According to optB88-vdW, monoclinic NiSbSe$_{4}$ (C2/m, no. 12) (1 GPa) has a density of states within about 0.2 eV of the Fermi level of 0.616 states/eV per atom.
According to revPBE0, rhombohedral Mg$_{2}$Hg$_{3}$Zn$_{2}$Te$_{7}$ (R3m, no. 160) has a calculated band gap of 1.67 eV.
At the r²SCAN+D3(BJ) level, triclinic C$_{3}$S$_{8}$ (P$\bar{1}$, no. 2) (1 GPa) shows a hole mass (harmonic mean over directions) of 1.159 m_e.
At the r²SCAN level, monoclinic TiNi$_{3}$ (P2$_{1}$/m, no. 11) shows a density of states within about 0.4 eV of the Fermi level of 0.846 states/eV per atom.
At the MACE-MPA-0 (machine-learned potential) level, Zn3Hg3Se5Te (P3m1) shows a bulk modulus of 44 GPa.
At the r²SCAN level, tetragonal Y$_{2}$NiZn (P4/mmm, no. 123) shows a bulk modulus of 75 GPa.
According to GGA-PBEsol, tetragonal CaCu$_{2}$O$_{2}$ (I4$_{1}$/amd, no. 141) (same cell size and shape as SrCu$_{2}$O$_{2}$) has a calculated smallest direct gap of 1.536 eV.
According to r²SCAN, cubic PbCrF$_{6}$ (Fm$\bar{3}$m, no. 225) has a largest spin moment on one atom of 1.788 μB.
At the PET-MAD-S 1.6 (machine-learned potential) level, CsKTl2Pb2 (P4mm) shows an energy of formation of -0.25 eV per atom.
At the r²SCAN level, NbW4V5 (P4/mmm) shows a volume of 14.7 Å³ per atom.
According to OFR2, L12 PtNi$_{3}$ (Pm$\bar{3}$m, no. 221) (spin-unpolarized) has a volume of 11.6 Å³ per atom.
According to HSE, rhombohedral La$_{2}$OSeF$_{2}$ (R$\bar{3}$m, no. 166) (4 GPa) has a calculated band gap of 3.89 eV.
At the GGA-PBEsol level, tetragonal Pb$_{2}$SnZnSe$_{4}$ (P4/mmm, no. 123) shows an energy of formation of -0.40 eV per atom.
At the EAM (force field) level, orthorhombic FePtNi$_{4}$ (Cmmm, no. 65) shows a volume of 11.3 Å³ per atom.
According to SCAN, tetragonal ordered CdSe$_{0.5}$Te$_{0.5}$ (P4/nmm, no. 129) (remark: doubtful: it includes the strain energy of another functional's geometry) has an energy of formation of -0.43 eV per atom.
According to PBEsol+SOC, monoclinic Co$_{2}$Pt$_{5}$Ni$_{3}$ (C2/m, no. 12) has a calculated band gap of 0.00 eV.